Calculated properties

Within r2SCAN meta-GGA, hexagonal WC (tungsten carbide) in P-6m2 (WC-type, uniaxial strain perpendicular to (0001), lateral lattice parameters fixed) is found to have a longitudinal elastic constant CL in the small-strain limit of 999 GPa.
Within r2SCAN meta-GGA, TiSi2 in Fddd (C54 structure, axes b < a < c, in uniaxial strain normal to (010), lateral lattice held) is found to have a longitudinal elastic constant CL in the small-strain limit of 338 GPa.